- NaTlO2 (space group R-3m): HSE06 calculated band gap 1.8 eV
- MgTiN2 (space group R-3m): r²SCAN shear modulus 170 GPa, modulus of elasticity in tension 405 GPa
- TlAlSiO4 (space group P21/c), (0 1 0) surface plane: r2SCAN+rVV10 ionization energy 6.7 eV
- YAgTe2 (space group P-421m), vacant tellurium site (Va_Te): r2SCAN+rVV10, against HSE06's band edges donor ionization energy 0.97 eV, min(ET − EV, EC − ET) for the deepest defect level 0.47 eV
- Ca4OsN4 (space group P-1): r²SCAN shear modulus 52 GPa, modulus of elasticity in tension 132 GPa
- La3Pd4In7 (space group C2/m), (112) surface: r2SCAN+rVV10 surface energy σ 1.1 J/m²
- CaCd2P2 (space group P-3m1): r2SCAN+rVV10 formation energy -0.7 eV atom⁻¹
- Sc5HfN4 (space group C2/m): r²SCAN net magnetization 0.0 Bohr magnetons per atom
- Al2TeS2 (space group I41md), (1 1 4) surface plane: r2SCAN+rVV10 (remark: perhaps lowered by a distortion) surface energy σ 0.8 J/m²
- Ag2HgSnTe4 (space group I-42m): HSE06+D3 calculated smallest direct band-gap energy Eg,dir 0.38 eV, calculated band gap with SOC 0.13 eV, density ρ 6.75 g/cm3, energy relative to the most stable decomposition products 47 meV per atom
- SrMg5Si2 (space group Immm): r2SCAN+rVV10 net magnetization 0.0 Bohr magnetons per atom
- Cu16MgZn7Ge8S32 (space group P-42m), (111) surface: r²SCAN (remark: may be polar) surface energy σ 0.6 J/m²